Q: What does r2SCAN give for SrPtSb (P-6m2)?
A: The mean density of states in a window of roughly ±0.2 eV centred on E$_F$ is 0.467 states/eV per atom and the ⟨v$_F$⟩ is 6.492 10⁵ m/s.

Q: What does PBE give for Rh$_2$Cu$_3$Al$_3$ (P$\bar{6}$m2)?
A: The mean density of states in a window of roughly ±0.2 eV centred on E$_F$ is 0.436 states/eV per atom.

Q: What does PBE give for AuPd3 (R-3m)?
A: The mean density of states in a window of roughly ±0.2 eV centred on E$_F$ is 1.652 states/eV per atom and the ⟨v$_F$⟩ is 2.596 10⁵ m/s.

Q: What does r2SCAN give for ordered PtGe$_{0.4}$Si$_{0.6}$ (C2/m) (fixed Co$_5$Ge$_2$Si$_3$ cell) (remark: doubtful: it relaxed to a cell whose proportions differ from the given one's by over 8%)?
A: The mean density of states in a window of roughly ±0.2 eV centred on E$_F$ is 0.228 states/eV per atom.

Task: estimate the MS2 result for SrLa (P$\bar{6}$m2).
Answer: mean density of states in a window of roughly ±0.2 eV centred on E$_F$ 1.643 states/eV per atom and ⟨v$_F$⟩ 2.365 10⁵ m/s

Q: What does vdW-DF give for Ag$_3$In (P$\bar{3}$m1)?
A: The mean density of states in a window of roughly ±0.2 eV centred on E$_F$ is 0.330 states/eV per atom and the ⟨v$_F$⟩ is 11.40 10⁵ m/s.

Q: What does PBE give for CoFe (Pm$\bar{3}$m)?
A: The mean density of states in a window of roughly ±0.2 eV centred on E$_F$ is 0.696 states/eV per atom, the ⟨v$_F$⟩ is 3.545 10⁵ m/s, the spin polarisation near the Fermi level is -58.35 %, the modulus of rigidity (Hill average) is 93.90 GPa, the VRH Young's modulus is 242.2 GPa and the C11 is 266.1 GPa.

Task: estimate the AM05 result for WAl (Cmmm) (on the lattice of NbAl).
Answer: mean density of states in a window of roughly ±0.2 eV centred on E$_F$ 0.740 states/eV per atom and ⟨v$_F$⟩ 5.934 10⁵ m/s